First-principles data

formula; symmetry; functional; computed Eg (direct) [eV]; computed Eg (with SOC) [eV]
Lu2Mn2O7; Fd-3m; HSE06; 2.80; 2.76